DFT results

[PET-OMat-S (machine-learned potential)] TiNb2Mo3 in P4/mmm (remark: without LO-TO splitting): highest optical phonon frequency at Γ = 260 cm^-1
[PBEsol] SrRuFeO₆ in P312, trigonal (remark: doubtful; without LO-TO splitting): highest optical phonon frequency at Γ = 662 cm^-1
[PET-MAD-S 1.6 (machine-learned potential)] Zn6InGa8 in R-3 (remark: without LO-TO splitting): highest optical phonon frequency at Γ = 209 cm^-1
[MACE-MPA-0 (machine-learned potential)] Pd₄Sn in Fdd2, orthorhombic (remark: without LO-TO splitting): highest optical phonon frequency at Γ = 193 cm^-1
[PBEsol] K2SrZn2S4 in C2/m (remark: without LO-TO splitting): highest optical phonon frequency at Γ = 324 cm^-1
[SevenNet-l3i5 (machine-learned potential)] Y4Ag in I4/mmm (remark: without LO-TO splitting): highest optical phonon frequency at Γ = 126 cm^-1
[PBEsol] Hf4Ru5Sn in P4/mmm (remark: without LO-TO splitting): highest optical phonon frequency at Γ = 225 cm^-1
[PET-OMat-S (machine-learned potential)] Ca₅LaN₄ in C2/m, monoclinic (remark: without LO-TO splitting): highest optical phonon frequency at Γ = 448 cm^-1